compound & symmetry & method & remark & reciprocal of the direction-averaged inverse hole effective mass [m_e] \\
\hline
BaSc2HfO6 & #155 & r2SCAN+rVV10 & doubtful & 0.965 \\
SrAl2TiO6 & #155 & rSCAN & - & 1.337 \\